DFT-r2SCAN gives RbBa₃Ni₂Ir₂O₁₂ (space group No. 187) (remark: the magnetic order is undecided) a maximum local magnetic moment of 1.75 Bohr magnetons, a saturation magnetisation μ_0M_s of 0.30 T, an abs(P(E_F)) of 100 % and a min(E_non-FM) − E_FM of 0.0 meV per magnetic atom.

r2SCAN+rVV10 predicts that AsO (space group P21/c) has a volumetric mass density of 4.63 g/cc and an atomization energy per atom of 3.83 eV per atom.

DFT-r2SCAN gives Li4O (space group P6/mmm) an atomic volume of 13.5 Å3/atom.

DFT-r2SCAN gives Mn2SiC (space group R-3m) a volumetric mass density of 5.94 g/cc, an energy above the convex hull of competing phases of 152 meV/atom and an atomization energy per atom of 4.80 eV per atom.

r2SCAN+rVV10 predicts that ScMoSbO₆ (space group No. 7) has a volumetric mass density of 5.74 g/cc, an energy above the convex hull of competing phases of 52 meV/atom and an atomization energy per atom of 5.76 eV per atom.

r2SCAN+rVV10 predicts that BiIrO₃ (space group No. 9) has an atomic volume of 13.7 Å3/atom.

r2SCAN+U predicts that Cu₂SiO₄ (space group No. 141) has a maximum local magnetic moment of 0.73 Bohr magnetons, a saturation magnetisation μ_0M_s of 0.00 T and a min(E_non-FM) − E_FM of -4 meV per magnetic atom.

DFT-r2SCAN predicts that Sr₂YBiSe₅ (space group No. 12) has a formation enthalpy of -1.78 eV per atom.

DFT-HSE06 gives Zn3RuO4 (space group I4/mmm) a theoretical E_g of 0.39 eV.

DFT-r2SCAN gives KAlBi (space group No. 129) a theoretical E_g of 0.00 eV.

DFT-r2SCAN gives SrFeCuAs₂ (space group No. 156) a theoretical E_g of 0.00 eV.

In experiments on Bi2O3 (phase not stated), the band gap is 2.8 eV (n-type). DFT-r2SCAN gives Bi2O3 (space group Cm) a theoretical E_g of 2.02 eV.

DFT-r2SCAN gives In₄(C₄H₁₀S)F₁₂·H₂O (space group No. 1) a volumetric mass density of 3.53 g/cc, an energy above the convex hull of competing phases of 60 meV/atom and an atomization energy per atom of 3.93 eV per atom.

DFT-r2SCAN gives BaHfTe₂ (space group No. 63) (remark: the magnetic order is undecided) a total magnetic moment per atom of 0.05 μB/atom.

DFT-r2SCAN predicts that FeRhAl₂ (space group No. 123) has an atomic volume of 12.8 Å3/atom.

r2SCAN+rVV10 gives ScWP2 (space group P63/mmc) a total magnetic moment per atom of 0.00 μB/atom.

DFT-HSE06 gives NaTmGe (space group No. 62) (remark: 4f levels left out) a theoretical lowest direct bandgap of 1.35 eV and a theoretical E_gap with SO coupling of 1.18 eV.

DFT-r2SCAN gives Zn₃GaN₃ (space group No. 14) a formation enthalpy of -0.17 eV per atom.

r2SCAN+rVV10 predicts that MgPNS₂ (space group No. 82) has a total magnetic moment per atom of 0.00 μB/atom.

DFT-r2SCAN gives the (10-11) surface of Co2Rh (space group P63/mmc) an electron work function of 4.43 eV.

r2SCAN+rVV10 gives Zn₃AlAs₃ (space group No. 186) an atomic volume of 20.7 Å3/atom.

r2SCAN+rVV10 predicts that GaC3N5 (space group Pmmn) has a theoretical E_g of 1.54 eV.

HSE06 with spin-orbit coupling predicts that Sr₄Bi₆O₁₉ (space group No. 197) has a theoretical E_g of 1.50 eV.

DFT-r2SCAN predicts that the (-241) surface of Al2V2O7 (space group P-1) has a surface energy σ of 0.97 J/m^2.